Crystal	Space group	Theory	Result
YPd4CuSn2	R-3m	r2SCAN meta-GGA	elastic tensor component C11 200 GPa; elastic tensor component C12 109 GPa; elastic tensor component C13 98.5 GPa; elastic tensor component C33 103 GPa; elastic tensor component C44 18.2 GPa; elastic tensor component C14 -16.0 GPa
NaAgUS3	P21/m	r2SCAN meta-GGA	formation energy -1.32 eV per atom